DFT results

| Compound | System | Method | Remark | (0/-1) charge transition level above the VBM of amorphous InGaZnO4 [eV] |
|---|---|---|---|---|
| O_i at the a-SiO2/a-InGaZnO4 interface (model no. 2) | 4.0 Å into the amorphous InGaZnO4 from interface 2, bonded to 2 In + 1 Zn at charge +2, bonded to 2 In + 1 Zn at charge -2 | TASK | one site in one model; a metastable level in HSE06; the defect moves or rebonds away from this site; not converged with the cell's size; its depth differs with its charge; the same calculation in HSE06 missed its lab check | 1.29 |